Calculated properties

Compound; Symmetry; Method; Remark; Density of states within about 0.2 eV of the Fermi level [states/eV per atom]
FeB-type LaSi; Pnma; OFR2; doubtful: the cell isn't fully relaxed; 0.871